Computed values

Calculations on CoB (space group Pnma, no. 62) (under biaxial strain of -2.25% in the (001) plane) with rev-vdW-DF2 yield a calculated band gap Eg of 0.0 eV. Experimentally, unstrained CoB (Pnma) has a band gap of 0 eV (a metal, no gap).